LDA (VASP, on a learned potential's structure, mesh ang: 32) run on Σ = 19 (116) CSL boundary in Cu with its loosely packed atom missing finished: segregation energy per point defect = -0.145 eV, grain-boundary energy γ_GB = 1.38 J/m²
PET-MAD (a learned potential) run on Σ17(530) grain boundary in Ir, second form, with its tight atom taken out finished: segregation energy per point defect = -0.768 eV, grain-boundary energy γ_GB = 2.17 J/m², GB excess volume = 0.488 Å
PET-MAD (a learned potential) run on B-decorated Σ3(111) GB in Mo (interstitial position 1) finished: segregation energy per point defect = -2.06 eV, grain-boundary energy γ_GB = -0.119 J/m², GB excess volume = 0.534 Å
DFT-r2SCAN run on Σ = 11 (113) CSL boundary in copper with O inserted in void 1 and C in place of the loosely packed Cu atom finished: segregation energy per point defect = -0.983 eV, grain-boundary energy γ_GB = -2.62 J/m², GB excess volume = 2.23 Å, area-specific resistance = 1.054 fΩ m²
DFT-r2SCAN run on Ru GB (10-12) with interstitial impurities (S at site 1, C at site 3) finished: segregation energy per point defect = -1.29 eV, GB excess volume = 1.03 Å, area-specific resistance = 0.8553 fΩ m²
PET-MAD (a learned potential) run on Cu Σ11(332) grain boundary with C at interstitial site 1 and C substituted at the loose site in a 2-fold supercell finished: segregation energy per point defect = -0.809 eV, grain-boundary energy γ_GB = 0.336 J/m², GB excess volume = 0.506 Å
PET-MAD (a learned potential) run on O-decorated Σ3(112) GB in Cu (interstitial position 1) finished: segregation energy per point defect = -0.814 eV, grain-boundary energy γ_GB = -0.179 J/m², GB excess volume = 0.556 Å
PET-MAD (a learned potential) run on Mo Σ5(310) GB with interstitial O (site 3) and substitutional C (large-volume site) finished: segregation energy per point defect = -1.82 eV, GB excess volume = 0.973 Å
PET-MAD (a learned potential) run on Σ3(111) molybdenum grain boundary modeled in a 2-fold supercell with an interstitial carbon impurity at site 1 finished: segregation energy per point defect = -1.62 eV, GB excess volume = 0.297 Å
LDA (VASP, on a learned potential's structure) run on Σ3(112) Cu grain boundary co-doped with S at interstitial position 1 and with O at both interstitial position 2 and the small-volume Cu site finished: segregation energy per point defect = -0.754 eV, grain-boundary energy γ_GB = -1.66 J/m²
PET-MAD (a learned potential) run on Σ27(552) CSL boundary in molybdenum with an interstitial O atom in void 1 finished: segregation energy per point defect = -2.17 eV, grain-boundary energy γ_GB = 1.02 J/m², GB excess volume = 0.354 Å
LDA (VASP, on a learned potential's structure) run on a (10-12) grain boundary in Ru with its tight atom taken out, in a 3-fold cell finished: segregation energy per point defect = -1.44 eV, grain-boundary energy γ_GB = 1.62 J/m²
DFT-r2SCAN run on (11-22) grain boundary in Ru with S at interstitial site 1 and vacancies at both the expanded site and the compressed site finished: segregation energy per point defect = -1.67 eV, grain-boundary energy γ_GB = 1.19 J/m², GB excess volume = 1.15 Å, area-specific resistance = 1.076 fΩ m²
PET-MAD (a learned potential) run on a (10-15) grain boundary in Ru with C in hole 1 and C in hole 3 and C for its tight atom finished: segregation energy per point defect = -1.11 eV, grain-boundary energy γ_GB = 0.0702 J/m², GB excess volume = 0.545 Å
LDA (Quantum ESPRESSO, on a learned potential's structure) run on S-doped Cu Σ11(113) grain boundary with one loose-site substitution per 2-fold cell finished: segregation energy per point defect = -0.141 eV, grain-boundary energy γ_GB = 0.264 J/m²
DFT-r2SCAN run on a Σ13(510) grain boundary in Mo with S in hole 1 finished: segregation energy per point defect = -3.07 eV, grain-boundary energy γ_GB = 0.0132 J/m², GB excess volume = 0.561 Å, area-specific resistance = 0.9751 fΩ m²